Calculated properties

Calculations on Nb₂Mg₃O₈ (No. 88) with r²SCAN (remark: without LO-TO splitting) yield a highest-frequency Γ mode without LO–TO splitting of 859 cm⁻¹. With r2SCAN+U, we obtain for V₂ZrO₆ (No. 8) (remark: without LO-TO splitting) a highest-frequency Γ mode without LO–TO splitting of 815 cm⁻¹. With r2SCANh, we obtain for TiGe₂O₆ (No. 15) (remark: without LO-TO splitting) a highest-frequency Γ mode without LO–TO splitting of 1004 cm⁻¹. With r2SCANh, we obtain for InErO₃ (No. 185) (remark: without LO-TO splitting) a highest-frequency Γ mode without LO–TO splitting of 659 cm⁻¹.